Simulation summary

We ran RPBE on the (001) surface of Pt5Se4 in P21/c and found that its E_ads(O) from RPBE is 2.26 eV, its RPBE E_ad(OH) is 1.04 eV and its O adsorption energy minus OH adsorption energy (RPBE) is 1.22 eV. When the (21-34) surface of Y3CoO6 in R-3 (against: CdTe) is calculated with r²SCAN+rVV10 (remark: about 0.6 eV more on a face of like energy), the ionisation potential from a semi-local functional is 4.37 eV and the depth of the conduction band minimum below the vacuum level in semilocal DFT is 2.23 eV. We ran evGW0 on Ca3SnSe4 in P4/mmm and found that its calculated E_gap is 0.95 eV. When Hg2BeTe3 in Cc is calculated with HSE06 hybrid DFT, the calculated E_gap is 1.17 eV. We ran r²SCAN+rVV10 on Sr₂SiS₄ in Pnma, No. 62 and found that its volume is 23.9 Å³ per atom. When Sr₂CuO₂Cl in R3̄m, No. 166 is calculated with HSE06 hybrid DFT, the calculated E_gap is 4.23 eV. We ran r²SCANh on BiGa28Al3O48 in P1 and found that its magnetic moment is 0.00 Bohr magnetons per atom. We ran HSE06 with spin-orbit coupling on CuGe₁₂Si₁₆P₃ in P1, No. 1 and found that its calculated E_gap is 0.57 eV.